{"formula": "AlTa4C3 MAX phase", "xc": "r²SCAN", "plasma energy [eV]": 3.5, "root mean square Fermi speed [×10⁶ m/s]": 0.42, "states of both spins at Fermi level [per eV per atom]": 0.34, "electron phonon coupling lambda": 0.55, "transport electron phonon coupling": 0.57, "phonon energy below which half of the transport coupling lies [meV]": 20}
{"formula": "TiZrAs", "sg": "I4/mmm, #139", "xc": "r²SCAN", "plasma energy (a) [eV]": 4.1, "plasma energy (c) [eV]": 2.0}